Simulation summary

ordered Ga0.5Al0.5N (No. 156), under biaxial strain of -2.4% in the (0001) plane by DFT-PBEsol → polycrystalline longitudinal sound velocity 8.765 km s⁻¹, transverse acoustic velocity v_T in polycrystalline form 4.799 km s⁻¹, Θ_D (elastic) 726.3 K
α-Ta2C, under biaxial strain of -1.2% in the (0001) plane by DFT-PBEsol (remark: doubtful) → mean Fermi speed 4.140 10⁵ m/s